Task: estimate the Boltzmann equation in r2SCAN result for BaHo₂NiO₅ (space group No. 71) (temperature: 300).
Answer: anisotropy factor κ_lat(max)/κ_lat(min) at T = 300 K from the BTE with the r2SCAN meta-GGA 1.50, r2SCAN average phonon linewidth-to-frequency ratio at 300 K 4.2 % and wave-like tunneling fraction of the lattice thermal conductivity at 300 K from the Boltzmann transport equation with r2SCAN 12.00 %